DFT results

TiW2Cd(0 0 1) slab (P4/nmm)
functional: r2SCAN
surface energy: 0.74 J/m2

LaAg3O4 (Pm-3n)
functional: r2SCAN
net magnetic moment: 0.00 μB/atom

K2Hf4Zr2C3O6 (C2/m), compare: mixture
functional: LDA
volume in LDA: 13.75 Å³ per atom
formation energy in LDA: -2.376 eV per atom

Ni2Te (P4/nmm)
functional: r2SCAN
density: 9.20 g/cm³
energy above competing phases: 112 meV/atom
cohesive energy: 3.88 eV/atom
states at Fermi level: 0.77 per eV per atom

Cr2CoB2 (Immm)
functional: r2SCAN
volume: 8.8 Å³/atom

SnIrI5 (P-1), no spin
functional: r2SCAN
formation energy: -0.34 eV/atom

CdBe4Te5 (Imm2)
functional: r²SCAN+rVV10
density: 5.34 g/cm³
energy above competing phases: 31 meV/atom
cohesive energy: 3.38 eV/atom

copper(II) molybdate-III(1 0 -1) slab
functional: r2SCAN
surface energy: 0.64 J/m2

PtSn4 (P3121)
functional: the RPA on formation and cohesion (on r²SCAN's orbitals)
remark: from white Sn
formation energy by the RPA: -0.29 eV per atom

La5Ge2Te2 (Cmce)
functional: r²SCAN+rVV10
density: 6.53 g/cm³
energy above competing phases: 58 meV/atom
cohesive energy: 5.11 eV/atom
states at Fermi level: 0.82 per eV per atom

KY2PS2 (P-3m1), neutral vacancy on the sulfur sublattice, S-rich
functional: r2SCAN
formation energy: 4.64 eV

In5SbAs2P2 (C2)
functional: HSE06
calculated least direct gap: 0.71 eV
calculated band gap with spin-orbit coupling: 0.61 eV

LiMg2InO4 (P4/mmm)
functional: r²SCAN+rVV10
density: 4.94 g/cm³
cohesive energy: 4.85 eV/atom

Ti3ReO(0 1 0) slab (Cmcm)
functional: r2SCAN
work function: 3.48 eV

Li4Al4AsSe6Br (F-43m)
functional: r²SCAN+rVV10
mean surface energy of the equilibrium shape: 0.57 J/m²
share of the equilibrium shape on its main form of face: 100 %
flatness of the equilibrium shape: 1
elongation of the equilibrium shape: 1
sphericity of the equilibrium shape: 0.90
formation energy of a 5 nm particle: -1.110 eV per atom

RhIrSb (Pnma)
functional: r2SCAN
formation energy: -0.11 eV/atom

W2Si2SeS7 (Pc)
functional: HSE06+D3
calculated least direct gap: 2.43 eV
calculated band gap with spin-orbit coupling: 2.10 eV
density: 4.51 g/cm³
energy above competing phases: 51 meV/atom

Zr24Sn7TeO64 (P-43m)
functional: r2SCAN
formation energy: -3.19 eV/atom

RbSc9Zr4O2 (P-6m2)
functional: r2SCAN
bulk modulus: 72 GPa

Mn2Ti2F15(1 0 2) slab (P21)
functional: r²SCAN+U+rVV10
surface energy: 0.17 J/m2

Be8BCl3F16(1 0 1) slab (Pmm2)
functional: r2SCAN
surface energy: 0.40 J/m2

TiTaAl2 (P4/mmm)
functional: OFR2
net magnetic moment: 0.00 μB/atom

CoCr3Cl12 (R-3)
functional: r²SCAN+U+rVV10
density: 3.05 g/cm³
energy above competing phases: 23 meV/atom

GeSi4C5 (P21), (102) surface
functional: r2SCAN
surface energy: 2.49 J/m2

Cs3SbSe4 (Pnma)
functional: DD-r²SCANH with spin-orbit coupling
calculated band gap: 3.44 eV

Ag15Al16SbTe8S24 (P1), no spin
functional: r²SCANh
volume: 23.5 Å³/atom

Sn9Bi6OSe2 (Cm), (021) surface
functional: r2SCAN
surface energy: 0.32 J/m2

LiSr2BiSe (P21/m)
functional: r2SCAN
net magnetic moment: 0.00 μB/atom

IrO2 (iridium dioxide) (P42/mnm), neutral vacancy on the oxygen sublattice
functional: r²SCAN with the RPA's correction
energy of a vacancy of O with the RPA's correction: 3.56 eV

Ti5Ga2(3 1 -1) slab (P21/m)
functional: PBEsol
surface energy: 2.09 J/m2

Cu2AuZn3(1 1 2) slab (Immm)
functional: r2SCAN
surface energy: 1.22 J/m2

W2Re3O2N8H5 (P1)
functional: r²SCAN+rVV10
bulk modulus: 159 GPa